Relaxed structures from a DFT study of S substituting for Ni at the coincidence interface of NiAl(110) with O-terminated α-quartz SiO2(0001)

They can include metastable forms and reference structures, such as a clean host or a free molecule. Learned potentials proposed many of the starting structures, and made any amorphous part.

A slab (Al92Ni91O96SSi40, net moment 2.2 μB), relaxed in r2SCAN with the first 54 atoms held:
320
Lattice="8.5906 0 0 0 20.2483 0 0 0 36.5" pbc="T T F"
Si 1.721 12.199 15.049
O 2.204 10.683 15.067
Si 1.805 7.101 15.336
Si 5.924 9.851 15.316
Si 1.688 17.089 15.341
Si 6.051 14.707 15.378
Si 6.151 19.43 15.353
Si 1.35 2.234 15.541
Si 5.831 4.633 15.468
O 5.475 0.411 16.125
O 1.165 8.38 16.137
O 6.087 8.532 16.229
O 5.422 11.062 16.289
O 6.557 13.489 16.318
O 2.344 15.921 16.283
O 1.01 3.581 16.354
O 2.326 6.003 16.386
O 5.229 15.69 16.383
O 0.728 17.831 16.438
O 6.41 18.176 16.367
O 6.87 3.853 16.504
Al 2.36 9.73 16.47
O 1.416 0.973 16.603
O 4.889 5.296 16.65
O 1.46 12.817 16.575
Al 8.49 4.444 17.481
Al 3.287 5 17.531
Al 5.874 12.322 17.498
Al 5.809 16.915 17.548
Al 3.006 16.685 17.829
Al 0.069 16.781 17.811
Al 0.117 0.612 17.944
Al 2.833 0.674 17.907
Al 5.644 0.659 17.853
Al 0.334 8.46 17.875
Al 0.188 12.48 17.932
Al 2.891 12.56 17.924
Ni 1.487 14.754 17.912
Al 5.774 8.43 17.958
Ni 4.417 14.513 18.017
Ni 7.367 14.653 18.017
Al 5.869 4.613 18.116
Ni 4.17 10.477 18.078
Ni 1.561 18.764 18.133
Ni 7.201 18.951 18.122
Ni 7.101 2.482 18.219
Ni 1.925 3.15 18.195
Ni 1.363 6.28 18.234
Ni 4.206 18.799 18.171
Ni 4.3 2.659 18.31
Ni 7.466 6.517 18.319
Ni 7.521 10.481 18.267
Ni 2.962 8.428 18.371
Ni 1.549 10.507 18.466
O 3.619 18.618 6.502
O 4.515 12.817 6.594
O 8.095 16.005 6.605
O 0.291 10.149 6.721
O 0.01 0.394 6.843
O 4.612 2.855 6.845
O 8.556 5.292 6.85
O 4.348 7.27 6.87
O 5.252 11.876 7.679
O 0.922 4.362 7.765
O 5.014 16.924 7.786
O 0.912 19.725 7.817
O 5.272 1.83 7.906
O 0.965 9.304 7.918
Si 7.527 16.324 8.049
Si 3.849 18.122 8.015
O 5.217 6.63 8.069
Si 4.05 12.87 8.143
Si 8.335 10.337 8.232
O 6.293 17.476 8.169
Si 8.288 0.369 8.429
Si 4.066 2.82 8.365
Si 8.296 5.2 8.441
Si 3.971 7.627 8.402
O 2.628 12.288 8.579
O 6.916 9.771 8.678
O 6.962 14.955 8.741
O 2.581 17.401 8.699
O 2.62 2.279 8.757
O 7.056 4.423 9.072
O 2.669 7.04 9.105
O 4.365 9.041 9.066
O 0.115 11.643 9.106
O 4.423 14.1 9.107
O 8.554 17.045 9.089
O 4.404 19.228 9.069
O 7.015 19.92 9.057
O 0.128 1.601 9.386
O 4.447 3.979 9.424
O 0.092 6.423 9.422
Si 5.734 9.573 9.749
Si 1.529 12.128 9.747
Si 5.808 14.618 9.795
Si 1.383 17.335 9.763
Si 5.695 19.638 9.928
Si 1.565 2.074 9.953
Si 5.845 4.386 10.131
Si 1.427 6.998 10.13
O 5.404 10.953 10.513
O 1.348 13.517 10.526
O 1.288 18.725 10.611
O 5.352 0.792 10.682
O 1.101 8.476 10.689
O 5.471 15.913 10.69
O 1.327 3.461 10.762
O 5.668 5.838 10.816
O 6.234 8.461 10.813
O 2.007 10.986 10.79
O 6.307 13.432 10.779
O 1.712 16.149 10.814
O 2.147 0.959 10.963
O 6 18.515 11.057
O 6.157 3.274 11.268
O 1.823 5.999 11.357
Si 1.655 9.666 11.635
Si 5.829 12.112 11.555
Si 1.588 14.737 11.552
Si 6.063 7.129 11.69
Si 5.788 17.075 11.746
Si 1.778 19.814 11.689
Si 5.725 1.823 11.849
Si 1.516 4.524 11.953
O 3.014 9.156 12.33
O 2.977 14.538 12.373
O 7.461 6.892 12.469
O 7.064 11.632 12.461
O 4.53 12.423 12.474
O 0.284 14.747 12.534
O 3.07 19.316 12.513
O 7.15 16.768 12.578
O 4.382 2.006 12.743
O 0.517 10.004 12.727
O 4.487 17.106 12.729
O 0.581 20.116 12.73
O 6.929 1.279 12.766
O 0.125 4.592 12.815
O 4.872 7.339 12.763
O 2.749 4.112 12.926
Si 3.886 13.626 13.338
Si 3.948 8.473 13.431
Si 8.173 15.882 13.443
Si 8.121 11.024 13.493
Si 3.876 18.369 13.533
Si 8.121 0.66 13.641
Si 8.047 5.869 13.561
Si 3.683 3.058 13.72
O 0.822 16.733 14.042
O 4.851 9.608 14.132
O 5.102 14.36 14.114
O 5.176 19.107 14.118
O 0.358 12.252 14.18
O 0.23 1.899 14.435
O 0.664 6.549 14.374
O 4.874 3.826 14.5
O 2.901 13.115 14.499
O 6.825 5.526 14.576
O 3.068 7.731 14.57
O 7.354 10.218 14.66
O 7.587 19.859 14.744
O 2.796 2.309 14.84
O 7.402 15.331 14.755
O 2.925 17.974 14.787
Ni 7.177 16.689 19.721
Ni 4.482 12.616 19.765
Ni 7.215 12.615 19.834
Ni 1.525 16.65 19.849
Ni 4.453 16.679 19.78
Ni 7.221 0.532 19.928
Al 0.12 14.621 19.905
Al 2.966 14.636 19.872
Al 5.851 14.645 19.9
Ni 1.517 0.436 19.989
Ni 4.36 0.491 19.997
Al 0.157 2.538 19.961
Ni 7.342 4.529 20.017
Ni 4.299 4.556 20.012
Al 5.812 6.529 20.037
Al 2.988 6.613 20.005
Ni 7.273 8.548 19.996
Al 5.835 10.589 19.98
Ni 1.553 12.594 20.02
Al 0.062 18.698 19.987
Al 5.801 18.742 19.993
Al 5.795 2.543 20.13
Ni 1.555 4.578 20.132
Ni 4.518 8.578 20.126
Al 2.92 18.689 20.06
Al 2.914 2.478 20.177
Al 0.157 6.574 20.214
Ni 1.479 8.597 20.245
Al 0.076 10.597 20.239
Al 3.064 10.559 20.167
Ni 1.549 14.633 21.887
Ni 7.238 14.643 21.923
Ni 4.417 14.66 21.896
Al 0.067 16.652 21.9
Al 2.978 16.655 21.906
Al 5.834 16.673 21.913
Al 0.077 0.47 22.006
Al 5.825 0.474 22.025
Ni 7.282 2.495 22.03
Ni 4.407 6.534 22.045
Al 0.081 12.638 22.016
Al 3.021 12.634 21.997
Al 5.816 12.636 21.958
Ni 1.486 18.676 22.016
Ni 4.405 18.682 22.003
Ni 7.246 18.69 22.014
Al 2.945 0.459 22.055
Ni 1.483 2.494 22.087
Ni 4.39 2.502 22.097
Al 0.102 4.527 22.104
Al 2.959 4.531 22.113
Al 5.835 4.521 22.06
Ni 7.236 6.531 22.091
Ni 1.583 6.563 22.133
Al 3.002 8.569 22.13
Al 5.86 8.562 22.102
Ni 1.581 10.613 22.13
Ni 4.453 10.594 22.117
Ni 7.195 10.627 22.103
Al 0.076 8.577 22.154
Al 0.105 14.638 23.948
Al 2.973 14.645 23.949
Ni 1.536 16.659 23.905
Ni 1.568 12.607 24.031
Ni 7.214 12.627 24.046
Al 5.815 14.655 23.964
Ni 4.404 16.686 23.975
Ni 7.234 16.663 23.998
Al 0.093 18.691 24.025
Al 2.946 18.7 24.013
Al 5.823 18.694 24.038
Ni 1.503 0.493 24.055
Ni 4.408 0.478 24.059
Ni 7.253 0.474 24.059
Al 0.084 2.511 24.105
Al 2.944 2.501 24.094
Al 5.852 2.491 24.099
Ni 1.508 4.54 24.131
Ni 4.423 4.508 24.104
Ni 7.264 4.534 24.142
Al 0.1 6.55 24.134
Al 2.982 6.544 24.129
Al 5.835 6.541 24.123
Ni 4.42 8.56 24.142
Ni 7.253 8.569 24.143
Al 0.095 10.607 24.079
Al 2.99 10.594 24.111
Al 5.834 10.603 24.131
Ni 4.42 12.616 24.101
Ni 1.544 8.572 24.155
Ni 7.284 14.67 25.947
Al 0.177 16.659 25.927
Al 0.095 12.629 25.994
Ni 1.546 14.617 25.972
Ni 4.353 14.682 25.962
Al 2.911 16.674 25.963
Ni 4.331 18.693 26.015
Ni 7.295 18.663 26.037
Al 5.836 0.41 26.112
Al 0.102 0.475 26.055
Al 2.95 0.483 26.053
Ni 1.515 2.513 26.134
Ni 4.405 2.478 26.088
Ni 7.273 2.499 26.15
Al 2.971 4.519 26.075
Al 5.835 4.525 26.142
Ni 4.401 6.558 26.118
Al 0.104 8.585 26.131
Al 2.971 8.579 26.147
Ni 1.523 10.602 26.093
Ni 4.41 10.599 26.109
Ni 7.269 10.616 26.097
Al 3.001 12.616 26.122
Al 5.785 16.665 26.093
Ni 1.531 18.723 26.069
Al 0.095 4.527 26.203
Ni 1.527 6.542 26.167
Ni 7.279 6.539 26.179
Al 5.839 8.579 26.152
Al 5.779 12.703 26.215
Ni 1.475 12.625 27.928
Ni 7.36 12.591 27.944
Ni 4.186 16.588 27.948
Ni 7.461 16.662 27.855
Ni 4.355 0.445 28.026
Ni 1.541 0.48 27.988
Ni 7.322 0.538 28.04
Ni 4.347 4.543 28.05
Ni 5.876 14.752 27.956
Ni 1.488 16.679 28.032
Ni 5.792 18.538 27.976
Ni 1.765 4.544 28.1
Ni 1.506 8.576 28.059
Ni 7.321 8.577 28.062
Ni 4.384 8.702 28.073
Al 0.068 14.587 28.058
Al 2.974 14.576 28.079
Al 0.06 18.774 28.115
Al 5.786 2.442 28.151
Al 0.127 2.521 28.245
Al 2.998 2.455 28.203
Al 3.01 6.635 28.242
Al 5.782 6.685 28.201
Al 0.117 10.61 28.246
Al 5.886 10.615 28.156
Al 2.926 10.654 28.164
Al 3.011 18.677 28.167
Ni 6.967 4.563 28.288
Al 0.118 6.537 28.272
Al 5.866 16.718 29.572
S 0.15 4.5 29.654
Al 5.877 20.005 29.701
Al 0 16.669 29.952
Al 5.361 4.557 30.083

A slab (Al92Ni92O96Si40, net moment 1.6 μB), relaxed in r2SCAN with the first 54 atoms held:
320
Lattice="8.5906 0 0 0 20.2483 0 0 0 36.5" pbc="T T F"
Si 1.721 12.199 15.049
O 2.204 10.683 15.067
Si 1.805 7.101 15.336
Si 5.924 9.851 15.316
Si 1.688 17.089 15.341
Si 6.051 14.707 15.378
Si 6.151 19.43 15.353
Si 1.35 2.234 15.541
Si 5.831 4.633 15.468
O 5.475 0.411 16.125
O 1.165 8.38 16.137
O 6.087 8.532 16.229
O 5.422 11.062 16.289
O 6.557 13.489 16.318
O 2.344 15.921 16.283
O 1.01 3.581 16.354
O 2.326 6.003 16.386
O 5.229 15.69 16.383
O 0.728 17.831 16.438
O 6.41 18.176 16.367
O 6.87 3.853 16.504
Al 2.36 9.73 16.47
O 1.416 0.973 16.603
O 4.889 5.296 16.65
O 1.46 12.817 16.575
Al 8.49 4.444 17.481
Al 3.287 5 17.531
Al 5.874 12.322 17.498
Al 5.809 16.915 17.548
Al 3.006 16.685 17.829
Al 0.069 16.781 17.811
Al 0.117 0.612 17.944
Al 2.833 0.674 17.907
Al 5.644 0.659 17.853
Al 0.334 8.46 17.875
Al 0.188 12.48 17.932
Al 2.891 12.56 17.924
Ni 1.487 14.754 17.912
Al 5.774 8.43 17.958
Ni 4.417 14.513 18.017
Ni 7.367 14.653 18.017
Al 5.869 4.613 18.116
Ni 4.17 10.477 18.078
Ni 1.561 18.764 18.133
Ni 7.201 18.951 18.122
Ni 7.101 2.482 18.219
Ni 1.925 3.15 18.195
Ni 1.363 6.28 18.234
Ni 4.206 18.799 18.171
Ni 4.3 2.659 18.31
Ni 7.466 6.517 18.319
Ni 7.521 10.481 18.267
Ni 2.962 8.428 18.371
Ni 1.549 10.507 18.466
O 3.618 18.619 6.503
O 4.515 12.815 6.594
O 8.092 16.007 6.604
O 0.29 10.148 6.72
O 0.004 0.397 6.842
O 4.613 2.852 6.846
O 8.556 5.291 6.85
O 4.347 7.269 6.869
O 5.253 11.875 7.677
O 0.922 4.361 7.765
O 5.013 16.924 7.787
O 0.91 19.726 7.812
O 5.273 1.828 7.907
O 0.966 9.303 7.918
Si 7.526 16.323 8.049
Si 3.849 18.122 8.016
O 5.218 6.629 8.067
Si 4.051 12.867 8.143
Si 8.336 10.337 8.232
O 6.293 17.476 8.168
Si 8.287 0.369 8.429
Si 4.067 2.818 8.366
Si 8.297 5.2 8.441
Si 3.971 7.626 8.402
O 2.631 12.284 8.58
O 6.918 9.77 8.679
O 6.963 14.955 8.742
O 2.58 17.403 8.698
O 2.621 2.278 8.758
O 7.057 4.422 9.073
O 2.67 7.039 9.106
O 4.366 9.04 9.065
O 0.116 11.643 9.105
O 4.425 14.098 9.106
O 8.553 17.045 9.089
O 4.404 19.228 9.069
O 7.017 19.918 9.059
O 0.129 1.599 9.386
O 4.448 3.978 9.424
O 0.093 6.422 9.422
Si 5.735 9.573 9.749
Si 1.53 12.128 9.748
Si 5.808 14.617 9.795
Si 1.382 17.336 9.763
Si 5.695 19.638 9.929
Si 1.565 2.074 9.953
Si 5.846 4.386 10.131
Si 1.428 6.998 10.131
O 5.403 10.953 10.512
O 1.348 13.519 10.522
O 1.287 18.726 10.61
O 5.352 0.792 10.682
O 1.102 8.477 10.688
O 5.47 15.912 10.69
O 1.328 3.461 10.762
O 5.668 5.837 10.816
O 6.233 8.46 10.814
O 2.006 10.988 10.793
O 6.308 13.432 10.78
O 1.712 16.151 10.816
O 2.147 0.959 10.965
O 5.998 18.515 11.058
O 6.156 3.274 11.269
O 1.823 5.999 11.357
Si 1.655 9.666 11.636
Si 5.83 12.111 11.555
Si 1.589 14.737 11.55
Si 6.063 7.129 11.69
Si 5.788 17.073 11.747
Si 1.778 19.813 11.689
Si 5.726 1.823 11.849
Si 1.516 4.523 11.953
O 3.015 9.155 12.329
O 2.978 14.536 12.371
O 7.461 6.891 12.468
O 7.065 11.63 12.459
O 4.532 12.422 12.476
O 0.286 14.746 12.534
O 3.071 19.313 12.511
O 7.151 16.767 12.576
O 4.383 2.005 12.744
O 0.518 10.001 12.73
O 4.488 17.104 12.732
O 0.582 20.115 12.732
O 6.93 1.278 12.765
O 0.126 4.591 12.815
O 4.873 7.338 12.764
O 2.75 4.111 12.925
Si 3.886 13.626 13.338
Si 3.949 8.472 13.431
Si 8.174 15.881 13.443
Si 8.122 11.023 13.493
Si 3.877 18.368 13.533
Si 8.122 0.66 13.641
Si 8.048 5.868 13.561
Si 3.683 3.057 13.72
O 0.822 16.733 14.042
O 4.851 9.607 14.132
O 5.101 14.36 14.114
O 5.176 19.108 14.118
O 0.359 12.251 14.18
O 0.23 1.899 14.435
O 0.664 6.549 14.374
O 4.874 3.826 14.5
O 2.901 13.115 14.499
O 6.826 5.526 14.576
O 3.068 7.731 14.57
O 7.354 10.218 14.66
O 7.588 19.859 14.745
O 2.796 2.309 14.84
O 7.402 15.331 14.754
O 2.925 17.975 14.787
Ni 7.177 16.69 19.72
Ni 4.482 12.617 19.764
Ni 7.214 12.614 19.833
Ni 1.525 16.652 19.849
Ni 4.454 16.678 19.779
Ni 7.221 0.532 19.929
Al 0.12 14.621 19.905
Al 2.965 14.636 19.872
Al 5.852 14.645 19.901
Ni 1.516 0.435 19.989
Ni 4.361 0.492 19.998
Al 0.157 2.537 19.963
Ni 7.342 4.529 20.018
Ni 4.299 4.554 20.009
Al 5.813 6.529 20.037
Al 2.989 6.612 20.003
Ni 7.273 8.548 19.998
Al 5.834 10.588 19.98
Ni 1.552 12.592 20.021
Al 0.061 18.698 19.987
Al 5.801 18.742 19.993
Al 5.796 2.542 20.131
Ni 1.554 4.578 20.131
Ni 4.518 8.578 20.125
Al 2.92 18.689 20.059
Al 2.913 2.476 20.176
Al 0.158 6.573 20.215
Ni 1.479 8.596 20.245
Al 0.076 10.596 20.238
Al 3.064 10.56 20.168
Ni 1.547 14.633 21.89
Ni 7.238 14.642 21.925
Ni 4.417 14.659 21.894
Al 0.066 16.652 21.899
Al 2.978 16.654 21.906
Al 5.834 16.672 21.912
Al 0.076 0.472 22.007
Al 5.825 0.475 22.027
Ni 7.282 2.5 22.035
Ni 4.406 6.537 22.041
Al 0.079 12.637 22.016
Al 3.021 12.634 21.996
Al 5.816 12.635 21.957
Ni 1.486 18.675 22.015
Ni 4.405 18.679 22.002
Ni 7.244 18.691 22.014
Al 2.946 0.457 22.054
Ni 1.486 2.491 22.089
Ni 4.387 2.496 22.093
Al 0.109 4.527 22.106
Al 2.962 4.53 22.106
Al 5.827 4.521 22.06
Ni 7.235 6.526 22.093
Ni 1.588 6.564 22.134
Al 3.004 8.569 22.131
Al 5.859 8.56 22.104
Ni 1.58 10.612 22.129
Ni 4.453 10.594 22.117
Ni 7.194 10.625 22.102
Al 0.076 8.575 22.154
Al 0.103 14.638 23.948
Al 2.972 14.644 23.948
Ni 1.535 16.66 23.905
Ni 1.567 12.606 24.03
Ni 7.212 12.625 24.046
Al 5.814 14.654 23.964
Ni 4.405 16.686 23.976
Ni 7.232 16.665 23.997
Al 0.091 18.694 24.025
Al 2.947 18.698 24.011
Al 5.822 18.694 24.038
Ni 1.506 0.487 24.052
Ni 4.407 0.477 24.063
Ni 7.249 0.475 24.061
Al 0.09 2.509 24.105
Al 2.949 2.498 24.1
Al 5.84 2.491 24.102
Ni 1.548 4.54 24.131
Ni 4.396 4.506 24.104
Ni 7.255 4.531 24.121
Al 0.105 6.549 24.13
Al 2.986 6.545 24.137
Al 5.824 6.539 24.123
Ni 4.417 8.56 24.149
Ni 7.253 8.568 24.142
Al 0.093 10.605 24.081
Al 2.99 10.595 24.11
Al 5.833 10.601 24.13
Ni 4.42 12.616 24.101
Ni 1.545 8.576 24.155
Ni 7.282 14.67 25.946
Al 0.175 16.658 25.926
Al 0.092 12.629 25.993
Ni 1.544 14.617 25.972
Ni 4.351 14.681 25.962
Al 2.91 16.673 25.962
Ni 4.33 18.691 26.014
Ni 7.297 18.663 26.035
Al 5.833 0.41 26.118
Al 0.105 0.487 26.063
Al 2.944 0.478 26.054
Ni 1.538 2.513 26.135
Ni 4.388 2.473 26.116
Ni 7.265 2.502 26.137
Al 0.136 4.521 26.118
Al 5.785 4.524 26.107
Ni 4.389 6.565 26.145
Al 0.104 8.575 26.142
Ni 1.522 10.606 26.087
Ni 4.408 10.598 26.106
Ni 7.267 10.615 26.097
Al 3 12.616 26.122
Al 5.785 16.665 26.094
Ni 1.529 18.717 26.061
Al 2.998 4.524 26.164
Ni 1.537 6.541 26.168
Ni 7.276 6.534 26.16
Al 2.965 8.58 26.152
Al 5.841 8.576 26.153
Al 5.779 12.703 26.217
Ni 1.472 12.624 27.928
Ni 7.361 12.587 27.946
Ni 4.183 16.589 27.947
Ni 7.461 16.669 27.855
Ni 1.553 0.48 27.994
Ni 4.332 0.47 28.028
Ni 7.315 0.531 28.036
Ni 7.217 4.537 27.966
Ni 5.878 14.755 27.956
Ni 1.488 16.681 28.03
Ni 5.788 18.547 27.975
Ni 1.582 4.536 28.091
Ni 1.52 8.576 28.066
Ni 7.305 8.578 28.062
Ni 4.376 8.684 28.072
Al 0.064 14.588 28.058
Al 2.971 14.576 28.078
Al 0.067 18.779 28.108
Al 2.969 2.509 28.244
Al 5.8 2.453 28.154
Ni 4.468 4.55 28.203
Al 5.797 6.664 28.196
Al 0.117 10.603 28.238
Al 2.926 10.65 28.162
Al 5.877 10.61 28.154
Al 3.014 18.682 28.168
Al 0.124 2.522 28.289
Al 0.111 6.546 28.324
Al 2.98 6.582 28.265
Al 5.863 16.722 29.567
Al 5.854 20.023 29.693
Ni 8.504 4.529 29.87
Al 6.128 4.552 30.017
Al 8.589 16.677 29.951
